Computed values

At the r²SCAN+rVV10 level, SnLaCsI6 (space group P312, trigonal) (remark: has imaginary modes; without LO-TO splitting) shows a top zone-centre optical mode of 145 cm⁻¹. At the DFT (r2SCAN) level, CdCrO4 (space group Cmcm) (remark: without LO-TO splitting) shows a top zone-centre optical mode of 983 cm⁻¹.